Calculations on V<sub>5</sub>S<sub>8</sub> (#12) with r2SCAN meta-GGA yield a mean Bader charge (V) of 1.53 e and a mean Bader charge (S) of -0.95 e.
With r2SCAN meta-GGA, we obtain for YRh4CuGa2 (P4/mmm) a mean interband ε2 from 800 to 2500 nm of 25.
Calculations on Ca<sub>2</sub>CuGa<sub>3</sub> (#8) with r2SCAN meta-GGA yield a reflectance (450 nm) of 56 %, a reflectance (550 nm) of 58 %, a reflectance (633 nm) of 55 % and a reflectance (650 nm) of 55 %.
With r2SCAN meta-GGA, we obtain for SrZn<sub>2</sub> (#74) a field gradient Vzz (Sr) of 2.27 ×10²¹ V/m², a field gradient's asymmetry (Sr) of 0.29, a quadrupole coupling size (Sr) of 16.7 MHz, a highest NQR line (Sr) of 2.77 MHz, a field gradient Vzz (Zn) of 1.87 ×10²¹ V/m² and a field gradient's asymmetry (Zn) of 0.70.
Calculations on Ta<sub>4</sub>Ru<sub>5</sub>Ge (#123) with r2SCAN meta-GGA yield an electrons per atom (filled shells, Ge 4p) of 2.7 and a band centre from the Fermi level (filled shells, Ge 4p) of -5.10 eV.
With r2SCAN+U+rVV10, we obtain for NH4FeBr3 (P1) a bulk modulus of 18 GPa.
Calculations on La<sub>3</sub>AlSe<sub>2</sub> (#71) with r2SCAN+rVV10 yield an electrons per atom (filled shells, Se 4p) of 4.5 and a band centre from the Fermi level (filled shells, Se 4p) of -3.91 eV.
Calculations on BaIn<sub>4</sub>Te<sub>7</sub> (#31) with r2SCAN+rVV10 yield an electron effective mass of 0.38 electron masses.